First-principles data

According to DFT (PBEsol), In<sub>2</sub>NAs (P3m1) has a phonon resistivity ρ<sub>ph</sub> perpendicular to c at T = 300 K of 50.74 μΩ·cm, a phonon-limited resistivity along the c axis at 300 K of 91.17 μΩ·cm, an electron-phonon mass enhancement parameter λ of 0.304 and an electronic MFP λ<sub>e</sub> (T = 300 K) of 9.228 nm. According to hybrid DFT (HSE06), BaNiCu<sub>2</sub> (R3m) (remark: without LO-TO splitting) has a highest phonon wavenumber at q = 0 (without LO–TO splitting) of 217 cm-1. According to DFT (PBEsol), NaScAg<sub>2</sub>Cl<sub>6</sub> (R3) (under biaxial strain of -0.75% in the (0001) plane) has a static relative permittivity of 9.8. According to DFT (r2SCAN), Sr<sub>2</sub>MgLi (P4mm) (remark: doubtful) has a bare c-axis plasma frequency ω<sub>p</sub>,c of 3.096 eV. According to DFT (PBEsol), YPd2Al (P63/mmc) has a volume per atom of 18.3 Å^3/atom. According to rigid-ion Morse (force field), Al<sub>2</sub>Si<sub>2</sub>O<sub>7</sub> (C2/m) (remark: doubtful: it relaxed to a cell whose proportions differ from the given one's by over 8%) has a lowest q = 0 optical phonon frequency ν<sub>opt</sub> (minus sign if imaginary) of -116.0 cm-1. According to PET-MAD-S 1.6+D3(BJ) (machine-learned potential), BaRaSe<sub>2</sub> (P4/mmm) (superlattice with a 1 + 1 repeat) has a ΔE<sub>f</sub> of -2.32 eV atom⁻¹. At the PET-OMat-S (machine-learned potential) level, LaRhNi (Imma) shows an isotropic shear modulus μ (Hill approximation) of 35.53 GPa, a modulus of elasticity (Hill average) of 96.50 GPa, a Hill-averaged Poisson ratio of 0.358, a v<sub>L</sub> (polycrystal) of 4.134 km s⁻¹, a transverse wave speed c<sub>T</sub> in a polycrystalline solid of 1.944 km s⁻¹ and a Debye temperature from elastic constants of 250.0 K. According to DFT (PBEsol), CsGaNH (P3m1) (remark: without LO-TO splitting) has a highest phonon wavenumber at q = 0 (without LO–TO splitting) of 1595 cm-1. At the DFT (PBEsol) level, Rb<sub>2</sub>MgThSe<sub>4</sub> (P2/m) shows a ΔE<sub>f</sub> of -1.44 eV atom⁻¹. At the B1WC level, KBa<sub>2</sub>InBr<sub>6</sub> (R3) shows a computed energy gap of 4.56 eV. According to DFT (PBEsol), Ru<sub>3</sub>RhAl<sub>4</sub> (Pmmm) has a ΔE<sub>f</sub> of -0.77 eV atom⁻¹. At the PET-OMat-S (machine-learned potential) level, ScCuSnS3 (Ama2) shows a bulk elastic modulus of 42 GPa. At the hybrid DFT (HSE06) level, ScMnPb (P6<sub>3</sub>/mmc) shows a mean density of states in a window of roughly ±0.2 eV centred on E<sub>F</sub> of 0.634 states/eV per atom, a spin polarization P close to the Fermi level of -43.11 % and a highest spin moment of any atom of 4.499 Bohr magnetons. According to DFT (PBEsol), TaW<sub>3</sub>Ru<sub>2</sub> (Cmm2) has a volume per atom of 15.3 Å^3/atom. According to hybrid DFT (HSE06), LiVTe2 (P63/mmc) (+1% biaxial strain in the (0001) plane) (remark: without LO-TO splitting) has a highest phonon wavenumber at q = 0 (without LO–TO splitting) of 341 cm-1. At the DFT (PBEsol) level, B<sub>2</sub>AsP (P-4m2) shows a mean κ<sub>lat</sub> (T = 300 K) of 389.9 W/(m·K), a 300 K lattice thermal conductivity (LTC) transverse to the c axis of 417.2 W/(m·K), a c-axis lattice thermal conductivity at 300 K of 335.3 W/(m·K) and a directionally averaged lattice thermal conductivity at 300 K without isotope scattering of 418.9 W/(m·K). According to PBEsol+DMFT, Ru2Cu2Co (Immm) (on the lattice of Ru2Rh2Co) has a computed energy gap of 0.00 eV. According to SevenNet-l3i5 (machine-learned potential), SrIrGa<sub>3</sub> (I4mm) has a bulk elastic modulus of 58 GPa. According to DFT (r2SCAN), Ag<sub>2</sub>CdSnSe<sub>4</sub> (I-42m) (under biaxial strain of +3% in the (110) plane) (remark: without LO-TO splitting) has a highest phonon wavenumber at q = 0 (without LO–TO splitting) of 221 cm-1. According to DFT (PBEsol), YCo2Ge2 (I4/mmm) has a bulk resistivity at room temperature of 16.9 μΩ·cm. At the rev-vdW-DF2 level, Bi$_2$In$_2$PdAg (F222) shows a ΔE<sub>f</sub> of -0.11 eV atom⁻¹. According to PET-OMAD-S (machine-learned potential), CuAu-ordered GaAs<sub>0.5</sub>Sb<sub>0.5</sub> has a single-crystal elastic constant C44 of 43.41 GPa, a Hill-averaged Poisson ratio of 0.247, a H<sub>V</sub> (empirical estimate) of 4.941 GPa, a v<sub>L</sub> (polycrystal) of 4.221 km s⁻¹, a transverse wave speed c<sub>T</sub> in a polycrystalline solid of 2.447 km s⁻¹ and a Debye temperature from elastic constants of 274.6 K. According to B3PW91, MgHfIrAl (F-43m) has a computed energy gap of 1.96 eV. At the DFT (r2SCAN) level, LaGaAsF (P4/nmm) shows a ΔE<sub>f</sub> of -1.90 eV atom⁻¹. At the hybrid DFT (HSE06) level, KAu<sub>2</sub>SbSe<sub>4</sub> (I-42m) shows a computed energy gap of 0.00 eV. According to DFT (PBEsol), BaPb2V6O18 (C2) (remark: doubtful: the cell and its end members may not have kept one structure) has a formation energy referenced to the C222 phases of BaV<sub>2</sub>O<sub>6</sub> and PbV<sub>2</sub>O<sub>6</sub> of 0.035 meV atom⁻¹. At the DFT (PBEsol) level, Ca<sub>2</sub>PdZn<sub>2</sub> (Immm) shows a computed energy gap of 0.00 eV. At the B3LYP level, RbCl<sub>2</sub>F (P4/mmm) (under uniaxial strain of +1% in the [100] direction) shows a computed minimum direct energy gap of 4.233 eV, a strain energy per atom of 0.219 meV atom⁻¹ and a uniaxial stress (tension positive) of 0.237 GPa. According to DFT (PBEsol), Sn2Ge2Te5Se3 (P1) has a volume per atom of 31.9 Å^3/atom. According to TPSSh, MgBe<sub>2</sub>S<sub>3</sub> (Cc) has a computed energy gap of 3.91 eV. At the optB86b-vdW level, Ca<sub>2</sub>OsO<sub>6</sub> (P-3) shows a volume per atom of 11.6 Å^3/atom.